non-crystalline MgAl2O4, one H2 molecule, at one cell's lowest site, centred 2.45 Å from the nearest atom of the undisturbed glass, closest contact H to O 2.28 Å, at rest | r2SCAN+rVV10 (remark: a learned potential made the glass) | Bader charge of the molecule -0.03 e | bond length in the molecule 0.750 Å | largest displacement of an atom of the glass 0.12 Å | strain energy of the glass 0.03 eV
BSG dielectric containing four boron atoms per 15 silicon atoms (represented by Si30B8O72), one HF molecule, at one cell's lowest site, centred 2.59 Å from the nearest atom of the undisturbed glass, closest contact H to O 1.69 Å, at rest | r2SCAN+rVV10 (remark: the glass is a bond-switching model) | Bader charge of the molecule -0.03 e | bond length in the molecule 0.955 Å | largest displacement of an atom of the glass 0.11 Å | strain energy of the glass 0.07 eV
non-crystalline Sc2O3, one H2 molecule, at one cell's lowest site, centred 2.11 Å from the nearest atom of the undisturbed glass, closest contact H to O 2.06 Å, at rest | r2SCAN+rVV10 (remark: a learned potential made the glass; bonds of the glass change; for the intact gas, which may also react with the glass) | Bader charge of the molecule -0.04 e | bond length in the molecule 0.757 Å | largest displacement of an atom of the glass 1.00 Å | strain energy of the glass 0.14 eV | strain energy that stays once the gas is removed 0.08 eV
amorphous HfAl2O5, one N2 molecule, at one cell's bottleneck, in a ring of 4 Al, 1 Hf and 5 O atoms, centred 1.92 Å from the nearest atom of the undisturbed glass, closest contact N to Hf 2.29 Å, at the transition state | r2SCAN+rVV10 (remark: a learned potential made the glass; for the intact gas, which may also react with the glass) | Bader charge of the molecule -0.24 e | bond length in the molecule 1.126 Å | largest displacement of an atom of the glass 0.43 Å | strain energy of the glass 1.41 eV
non-crystalline As2Se3, one CO2 molecule, at one cell's bottleneck, centred 1.16 Å from the nearest atom of the undisturbed glass, closest contact O to As 2.84 Å, at the transition state | r2SCAN+rVV10 (remark: a learned potential made the glass) | Bader charge of the molecule -0.10 e | longest bond length in the molecule 1.171 Å | largest displacement of an atom of the glass 2.38 Å | strain energy of the glass 0.93 eV
non-crystalline GeSe2, one N2 molecule, at one cell's bottleneck, centred 2.02 Å from the nearest atom of the undisturbed glass, closest contact N to Se 3.01 Å, at the transition state | r2SCAN+rVV10 (remark: a learned potential made the glass) | Bader charge of the molecule -0.07 e | bond length in the molecule 1.114 Å | largest displacement of an atom of the glass 1.13 Å | strain energy of the glass 0.53 eV
non-crystalline In2O3, one H2 molecule, at one cell's lowest site, centred 2.14 Å from the nearest atom of the undisturbed glass, closest contact H to O 1.98 Å, at rest | r2SCAN+rVV10 (remark: a learned potential made the glass; for the intact gas, which may also react with the glass) | Bader charge of the molecule -0.02 e | bond length in the molecule 0.751 Å | largest displacement of an atom of the glass 0.14 Å | strain energy of the glass 0.08 eV
amorphous GeS2, one NH3 molecule, at one cell's lowest site, centred 2.07 Å from the nearest atom of the undisturbed glass, closest contact N to Ge 1.98 Å, at rest | r2SCAN+rVV10 (remark: a learned potential made the glass; bonds of the glass change) | Bader charge of the molecule 0.14 e | longest bond length in the molecule 1.040 Å | largest displacement of an atom of the glass 1.21 Å | strain energy of the glass 0.96 eV | strain energy that stays once the gas is removed 0.42 eV
Si44O66 model of amorphous SiOₓ with x = 1.5, one triplet O2 molecule, at one cell's bottleneck, in a ring of 10 Si and 9 O atoms, centred 2.49 Å from the nearest atom of the undisturbed glass, closest contact O to O 2.65 Å, at the transition state | r2SCAN+rVV10 (remark: the glass is a bond-switching model; the search can miss sites where the gas takes an electron or reacts) | Bader charge of the molecule -0.02 e | share of the free molecule's spin that stays on it 0.99 | bond length in the molecule 1.223 Å | largest displacement of an atom of the glass 0.15 Å | strain energy of the glass 0.06 eV
amorphous ZrSiO4, one triplet O2 molecule, at one cell's bottleneck, in a ring of 2 Zr, 4 Si and 6 O atoms, centred 1.7 Å from the nearest atom of the undisturbed glass, closest contact O to O 2.41 Å, at the transition state | r2SCAN+rVV10 (remark: a learned potential made the glass; the search can miss sites where the gas takes an electron or reacts) | Bader charge of the molecule -0.11 e | share of the free molecule's spin that stays on it 0.96 | bond length in the molecule 1.231 Å | largest displacement of an atom of the glass 0.76 Å | strain energy of the glass 1.12 eV
non-crystalline Ta3N5, one N2 molecule, at one cell's lowest site, centred 2.24 Å from the nearest atom of the undisturbed glass, closest contact N to Ta 2.20 Å, at rest | r2SCAN+rVV10 (remark: a learned potential made the glass; bonds of the glass change; for the intact gas, which may also react with the glass) | Bader charge of the molecule -0.26 e | bond length in the molecule 1.120 Å | largest displacement of an atom of the glass 0.49 Å | strain energy of the glass 0.84 eV
amorphous SiBCN with 8 at.% H (Si28B24N54C8H10 model), one NO molecule, at one cell's lowest site, centred 2.65 Å from the nearest atom of the undisturbed glass, closest contact O to H 2.35 Å, at rest | r2SCAN+rVV10 (remark: the glass is a bond-switching model; the search can miss sites where the gas takes an electron or reacts; for the intact gas, which may also react with the glass) | Bader charge of the molecule -0.07 e | share of the free molecule's spin that stays on it 0.97 | bond length in the molecule 1.171 Å | largest displacement of an atom of the glass 0.03 Å | strain energy of the glass 0.01 eV
amorphous MgSiO3, one H2O molecule, at one cell's lowest site, centred 2.45 Å from the nearest atom of the undisturbed glass, closest contact H to O 1.81 Å, at rest | r2SCAN+rVV10 (remark: a learned potential made the glass; bonds of the glass change; for the intact gas, which may also react with the glass) | Bader charge of the molecule -0.03 e | longest bond length in the molecule 0.989 Å | largest displacement of an atom of the glass 0.74 Å | strain energy of the glass 0.37 eV
non-crystalline TiSi2O6, one CH4 molecule, at one cell's lowest site, centred 3.2 Å from the nearest atom of the undisturbed glass, closest contact H to O 2.72 Å, at rest | r2SCAN+rVV10 (remark: a learned potential made the glass) | Bader charge of the molecule 0.00 e | longest bond length in the molecule 1.095 Å | largest displacement of an atom of the glass 0.08 Å | strain energy of the glass 0.01 eV